crystal	symmetry	theory	result
Tl3AsS3	R3m	DFT-HSE06	calculated VBM–CBM gap 1.5 eV
CsCu3S2	P-3m1, no. 164	r2SCAN+rVV10	ΔEf -0.6 eV per atom